the gas-phase reaction Al(CH3CH(CH3)O)(CH3)2 + cyclo[OSiH2OSiH2OSiH2OSiH2] → Al(OSiH2OSiH2OSiH2OSiH2OCH(CH3)2)(CH3)2 (second reactant: a molecular model of a siloxane ring of four Si; surface modeled: silica) was studied in ωB97X-D3(BJ) (remark: the new group bends back onto the metal, which a surface may not allow; the bond is only partly broken in the product), where its Hirshfeld charge at the Al center of the product equals 0.48 e and its Si Hirshfeld charge (reaction site, product) equals 0.48 e.
Within ωB97M-V/SMD//B3LYP-D4, the aqueous cleavage of the Si-Si bond of SiH2F-SiH3 (a cluster model of silicon) by F⁻ (3 further explicit waters, etchant at 1 mol/L, an alternative to the lowest path found, associative path) (remark: this method missed its lab check; rough, as a constrained structure stands in for a saddle) is found to have a free energy of activation ΔG_act (25 °C, max. rise from reactants or any prior minimum) of 64.0 kJ mol⁻¹.
Within rev-vdW-DF2//r2SCAN+rVV10, the reaction BuSH → SBu* + H* (by S-H scission; BuSH = butanethiol) on clean NiSi(010) (Pnma setting, b the shortest axis) (simulation cell cross-section 1.13 nm²) (remark: not checked against measurements; the slab has a lower form) is found to have a reaction energy to the adsorbed products, relative to the separated reactants of -2.16 eV.
Within ωB97X-D3(BJ), gaseous HfCp(NMe2)2 (name: (cyclopentadienyl)bis(dimethylamido)hafnium) is found to have a lowest Hirshfeld spin population of any NMe2 ligand of 0.02 and a highest Hirshfeld spin population of any NMe2 group of 0.03.
Within scalar-relativistic MP2, a free pair of neutral argon and vanadium atoms (lowest potential curve found, separated-atom asymptote set to zero) (remark: not checked against measurements) is found to have a two-body interaction energy at 0.2 Å separation of 7988.6 eV, a two-body interaction energy at 0.25 Å separation of 5100.0 eV, a two-body interaction energy at 0.3 Å separation of 3350.2 eV, a two-body interaction energy at 0.35 Å separation of 2290.9 eV, a two-body interaction energy at 0.4 Å separation of 1616.2 eV and a two-body interaction energy at 0.45 Å separation of 1169.5 eV.
P substituting for Rh at the Σ3 (112)[1-10] symmetric tilt grain boundary in CsCl-type RhAl (substituting for Rh 1.4 Å from the boundary plane, one solute atom per 0.87 nm²) was studied in r2SCAN (remark: not checked against measurements), where its segregation energy E_seg (zero: solute substituting in bulk RhAl, negative: bound) equals -1.34 eV.
the reaction CHCC* → CH* + C2* on Co(0001) was studied in optB88-vdW//rev-vdW-DF2 (remark: not checked against measurements), where its energy change of the surface reaction, each species adsorbed on its own equals 0.10 eV.
Within r2SCAN, an intact N2 molecule in the interstitial space of amorphous In–Ga–Zn oxide (In/Ga/Zn = 1/3/2) (charge: 0, species: N2 molecule, metal–N bonds: none) (remark: a learned potential made the glass) is found to have a N–N bond length of 1.095 Å, a wavenumber of the highest harmonic normal mode of the defect in a frozen host of 2374 cm^-1 and an average Bader effective charge of the N in question of -0.05 e.
Within r2SCAN on r2SCAN+rVV10 geometries, a Cl atom (bonded to Hf, and to Al of the surface; Cl-Hf 2.59 Å, Cl-surface Al 2.27 Å; one of 2 alike) of intact adsorbed HfCl4 on clean (0001)-oriented α-Al2O3 surface (adsorbed at an areal density of 0.73/nm²) (remark: at best metastable, as a reacted form is lower) is found to have a Bader charge on Cl in the ground state of -0.74 e, a Bader charge on Cl in the core-hole state, including the charge of the hole of 0.01 e and a screening electrons gained by the adsorbate with the core hole (Bader count, which overstates charge transfer) of 0.19.
the gas-phase dissociation MgF(OH) → Mg(OH) + F was studied in r2SCAN-D4//ωB97X-D3(BJ) (remark: not checked against measurements), where its bond strength (BDE, 0 K) equals 5.91 eV.
Within r2SCAN, an O vacancy near the interface of nitrided SiO2 on Si(001) (5.0 Å into the amorphous SiO2 from interface 1, total charge 0, reaction: Si-Si + H2 → Si-H + H-Si) (remark: one path at one site in one model; not checked against measurements) is found to have an activation energy of the forward reaction of 2.36 eV, a reverse activation energy of 2.20 eV and an energy of reaction (final minus initial state) of 0.15 eV.
Within rev-vdW-DF2, the saddle-point configuration for an inward H hop at the Pd(100) surface (1.6 hydrogen atoms nm⁻², on the path linking the energetically preferred surface and subsurface (to 2.15 Å depth) positions) is found to have a height of the hydrogen atom over the uppermost atoms of the pristine surface of -0.54 Å, a nearest-neighbor H–Pd distance of 1.72 Å and a H Bader charge of -0.04 e.
Within PBEsol, the 180° domain wall on (010) in polar orthorhombic (Pca21) ZrO2 (with the tetragonal pattern reversed and the polar layers in register, which is locally Pbca, at -3% biaxial strain across the polar axis) (remark: not checked against measurements; a lower form on the path isn't counted) is found to have a domain wall energy of -69.9 mJ/m² and a domain-wall migration barrier for a one-step move of the whole wall, oxygen crossing the cation plane of 142.1 mJ/m².
Within r2SCAN, C trapped at a vacancy in cubic Nb in Im-3m (remark: not checked against measurements) is found to have a common logarithm of the vacancy content per matrix atom that puts half of the C in C–vacancy complexes at 100 °C of -6.3, a common logarithm of the vacancy content per matrix atom that puts half of the C in C–vacancy complexes at 400 °C of -3.9 and a common logarithm of the vacancy content per matrix atom that puts half of the C in C–vacancy complexes at 800 °C of -2.8.
Within ωB97M-V//r2SCAN+rVV10, the etch step (*Ge)GeF3 + HF(g) + H2O(g) → *GeH + GeF4(g) + H2O(g) (HF breaking the last Ge-Ge back bond, with H2O as the proton's relay; once the site has reacted with 2 HF) on Si0.5Ge0.5(100)-(2×1), with one H on each dimer atom (1.22 nm² cell) (remark: not checked against measurements; one random arrangement of the alloy) is found to have a total binding energy of the two co-adsorbed molecules before reaction (negative if bound) of -0.93 eV, a net reaction energy including product desorption, relative to the separated reactants of 0.42 eV, an energy of reaction from the isolated reactants to the adsorbed products, without desorption of 0.40 eV and a combined desorption energy of the two gas-phase products of 0.02 eV.
gaseous RuClBr3 (name: tribromochlororuthenium) was studied in binary-encounter-Bethe (BEB) theory on Hartree-Fock orbitals with an ωB97M-V threshold (remark: not checked against measurements; Hartree-Fock's electronic state may differ from DFT's), where its total electron-impact ionization cross section Q_ion(70 eV) equals 18.6 Å², its total electron-impact ionization cross section Q_ion(100 eV) equals 17.8 Å², its total electron-impact ionization cross section Q_ion(200 eV) equals 13.8 Å², its total electron-impact ionization cross section Q_ion(500 eV) equals 7.96 Å² and its total electron-impact ionization cross section Q_ion(1000 eV) equals 4.79 Å².
Within HSE06 ΔSCF on r2SCAN+rVV10 geometries, an Al atom (in C2H5Al; bonded to C, and to 3 N of the surface) of the adsorbed product of the step N-H* + N-AlEt2* → (N)2AlEt* + C2H6 (earlier: AlEt3 monomer binds at N-H and loses Et as C2H6) on (10-10) surface of AlN with one NH2 group bound to each outermost aluminum atom and one hydrogen atom to each outermost nitrogen atom (adsorbed at an areal density of 1.08/nm²) (remark: not checked against measurements; the product may have lower forms) is found to have an Al 2p3/2 binding energy shift with respect to Al bound to 3 C in gas-phase triethylaluminum of -1.47 eV.
Within RPBE + dilute-defect thermodynamics, orthorhombic CaSi in Cmcm (0.2 atomic percent excess silicon) (remark: the same calculation in r2SCAN missed its lab check on diffusion in compounds) is found to have an apparent activation energy of b-axis diffusion at 300 °C, Ca vacancy mechanism, formation plus migration of 1.40 eV.
Within r2SCAN, W substitution for Ti at the (113) TB of C54 TiSi2 (substituting on the most open Ti site, one solute atom per 0.72 nm², with a the shortest axis and c the longest) (remark: not checked against measurements) is found to have a segregation energy E_seg (zero: solute substituting in bulk TiSi2, negative: bound) of 0.27 eV.
the O-site N dopant in amorphous InGaZnO (In/Ga/Zn = 3/2/1) (first shell of the O site before the defect is introduced: Ga at 1.82 Å, Zn at 1.88 Å, In at 2.14 Å) was studied in HSE06 (remark: a learned potential made the glass; not checked against measurements, and a related check on crystals missed; one site in one model), where its (+/−) defect level above the top of the valence band equals 2.44 eV.
Within DD-RSH-CAM, interstitial Zn in YAG (Al5O12Y3) (remark: a lower state may be missing; a charge may not be stable; the host's gap may be too wide; this method missed its lab check) is found to have a (2+/+) defect level above the top of the valence band of 6.75 eV, a (2+/+) defect level below the bottom of the conduction band of 1.34 eV, a (+/0) defect level above the top of the valence band of 6.88 eV and a (+/0) defect level below the bottom of the conduction band of 1.21 eV.
Within r2SCAN+rVV10, aluminum and tantalum co-doped tetragonal-phase HfO2 (P42/nmc), at 6.25% and 6.25% of cation sites, respectively (film constrained in plane to the (001) net of the polar phase, biaxially strained by -2%, own lowest-energy orientation, alloy modeled by one Hf28Al2Ta2O64 SQS) (remark: the tetragonal cell is distorted, and is tetragonal only on average) is found to have an average Born effective charge of Al of 3.25 e, an average Born effective charge of Hf of 5.14 e, an average Born effective charge of Ta of 6.12 e and an average Born effective charge of O of -2.54 e.
Within HSE06, N on O's site next to N on O's site in InGaZnO4 in P2/m (Ga and Zn ordered in rows, charge +3, spin 1/2, on the O site with 2 Ga and 2 Zn at a mean 1.99 Å and the O site with 1 Ga and 3 In at a mean 2.15 Å, about Cs symmetry) is found to have a total gallium spin population of 0.05 electrons, a total indium spin population of 0.03 electrons, a total nitrogen spin population of 0.79 electrons, a total oxygen spin population of 0.09 electrons and a total zinc spin population of 0.03 electrons.
The reaction HF(g) → HF(surface, split or whole) on hydroxylated rutile SnO2(110), with 4.7 terminal OH and 4.7 bridging OH per nm², after adsorbing 3.1 HF per nm² (1.29 nm² cell) was studied in rev-vdW-DF2//r2SCAN+rVV10 (remark: not checked against measurements; sensitive to the slab's thickness), where its mean reaction energy between zero coverage and this coverage equals -0.92 eV and its average reaction energy from 1.6 per nm² to this coverage equals -0.97 eV.